1. CuGaS2 in Pca21: TASK calculated band gap 1.98 eV [experimental value: CuGaS2 (phase not stated): band gap 2.5 eV (single crystal, approximate)]
2. Cu7Ge2 in P-62m, No. 189: r²SCAN mean ε2 of the transitions between bands from 800 to 2500 nm 62.5, mean absorption of a small sphere in water from 700 to 1350 nm 2.8 μm² per μm³, mean absorption of a small sphere in water from 400 to 700 nm 17.6 μm² per μm³
3. CsHgSbTe3 in Pbca: r²SCAN net moment 0.00 μB per atom
4. Be7Mg3LiBN8 in P3m1, No. 156: HSE06 density 3.02 g/cm³, energy above competing phases 37 meV/atom
5. Li2GeS3 (lithium metathiogermanate) in Cmc21, No. 36: G0W0 with spin-orbit coupling calculated band gap 4.29 eV
6. GaPr4La2Li2 in I4/mmm, No. 139: PBEsol energy of formation -0.09 eV per atom
7. BaLa2Mn4As4O2 in I4/mmm: r²SCAN net moment 0.00 μB per atom
8. Al4Pt2Li in R-3m, No. 166, wavelength: 800, thickness: 10: PBEsol least plasma energy over polarisations 7.21 eV, ratio of the second-greatest to the greatest of the three principal plasma energies 1, width of the clear window above the lowest plasmon 0.00 eV, reflectance at 800 nm 91 %, plasmonic quality −ε1/ε2 at 800 nm 4.24, lightness L* 83
9. K2Hf3O6(O2) in P21/m, (001) surface: r²SCAN surface energy 0.28 J/m²
10. WInGdO6 in Pna21, No. 33: HSE06 calculated band gap 4.42 eV
11. half-Heusler SnCoTa in F-43m, No. 216, (110) surface plane, no spin: r²SCAN surface energy 2.42 J/m²
12. Cd2MgGeTe2Se2 in P3m1, No. 156: r2SCAN+rVV10 energy of formation -0.57 eV per atom
13. NiMgP2O7 in Cc, No. 9: r2SCAN+U (remark: the magnetic order is undecided) net moment 0.18 μB per atom
14. TaLi3Te4 in P-43m, No. 215, temperature: 300: HSE06 lattice thermal conductivity along c at 300 K by the Boltzmann equation in HSE06 1.15 W/(m K)
15. Mg12Sc2N3 in P-3m1, No. 164: PBEsol density 2.24 g/cm³, energy above competing phases 25 meV/atom, states at Fermi level 0.28 per eV per atom
16. Lu4B6O15 in R3, No. 146: HSE06 calculated band gap 6.59 eV